First-principles data

We ran harmonic transition-state theory on rev-vdW-DF2 on the reaction cyclo[C(CC)CCHCHCHCH]* → cyclo[C(CC)CCCHCHCH]* + H* on Ru(10-15) (remark: this method missed its lab check on barriers) and found that its log10 of the forward rate constant in s⁻¹ (200 °C) is 7.7, its log10 of the forward rate constant in s⁻¹ (300 °C) is 8.7, its log10 of the forward rate constant in s⁻¹ (400 °C) is 9.4 and its log10 of the backward rate constant in s⁻¹ (300 °C, per site at unit coverages) is 7.5. We ran r2SCAN meta-GGA on a Zn atom (bonded to 5 O; 2.44 Å from the defect) at interstitial H (charge +1; as a hydroxyl; nearest metals Zn at 2.4 Å, Zn at 2.5 Å, Zn at 2.5 Å, In at 2.7 Å and Ga at 2.9 Å) in InGaZnO4 in the amorphous phase (remark: not checked against measurements; a learned potential made the glass; without the cell's charged background, about 0.2 eV higher per unit of positive charge; with the core hole its sign may differ) and found that its initial-state Zn 1s binding-energy shift (relative to its element's mean in the defect-free film) is 0.14 eV and its initial-state Zn 1s binding-energy shift (relative to the same atom without the defect) is 0.17 eV. When an isolated C⁰–Tl⁰ atom pair (lowest-lying state found, classical elastic scattering, repulsive part of the interaction, vs. relative kinetic energy) is calculated with scalar-relativistic Hartree-Fock (remark: not checked against measurements), the momentum-transfer cross section (at 100 eV) is 2.99 Å², the momentum-transfer cross section (at 300 eV) is 1.74 Å², the momentum-transfer cross section (at 1000 eV) is 0.871 Å² and the momentum-transfer cross section (at 3000 eV) is 0.403 Å². When the gas-phase reaction Mo(NtBu)2(OH)2 → Mo(NtBu)2(OH) + OH is calculated with PBE0-D3(BJ), the Mo-O distance to the leaving ligand in the reactant is 1.909 Å, the total Wiberg-Mayer bond order to the leaving ligand is 0.81, the relaxed force constant of the bond that breaks is 353 N/m, the Bader charge on the leaving ligand in the reactant is -0.57 e and the electronic dissociation energy to unrelaxed fragments is 453 kJ/mol. We ran r2SCAN with HSE06 band edges on a P atom occupying a N lattice site (P_N) in tritantalum pentanitride [Cmcm, No. 63] (8f site, 4-fold Ta coordination, ⟨d⟩ = 2.12 Å) (remark: such peaks were too low in GaN) and found that its emission peak if radiative (electron capture at charge +5) is 0.82 eV. When the hydrolysis of the Si-H bond of Si(GeH3)2(SiH3)-H (SiGe cluster model) in water (associative mechanism, in pure water, 3 extra water molecules treated explicitly) is calculated with r2SCAN-D4/SMD//B3LYP-D4 (remark: this method missed its lab check; the change with temperature is unreliable), the log10 of the Eyring rate per bond in s⁻¹ (80 °C, in pure water) is -6.1 and the log10 of the Eyring rate per bond in s⁻¹ (160 °C, in pure water) is -4.2. When interstitial S (S_i) in copper [Fm-3m, No. 225] is calculated with RPBE (remark: not checked against measurements; may not be converged with the cell's size), the formation energy relative to that of S's most stable site is 1.60 eV. When H2O adsorbed on a full inhibitor layer of aniline (bound by aniline → C6H6N* + ½ H2; 2.0 per nm²) on bare tungsten(110) (1.48 nm² of surface per supercell) is calculated with r2SCAN+rVV10 (remark: this method missed its lab check on layers' densities and losses; includes a rearrangement of the surface), the molecular adsorption energy (negative if bound) is -0.79 eV.